Simulation summary

PBEsol + defect scattering theory run on platinum silicide (PtSi) (space group Pnma, #62), Cl_i (remark: not checked against measurements; the crystal distorts easily, so it may depend on the cell; a host atom left its site as it relaxed) finished: Tr(Δρ0)/(3c) (c → 0) = 48.8 μΩ cm per at.%, residual resistivity increase per at.% of defects along [100], dilute limit = 54.3 μΩ cm per at.%, dilute-limit defect resistivity per at.% for current along b = 40.2 μΩ cm per at.%, c-axis residual resistivity per atomic percent in the dilute limit = 51.8 μΩ cm per at.%
r2SCAN + defect scattering theory run on intermetallic PtAl2 (space group Fm-3m, #225), Al_Pt (remark: not checked against measurements; spin-orbit coupling would change it) finished: dilute-limit defect resistivity per at.% = 3.97 μΩ cm per at.%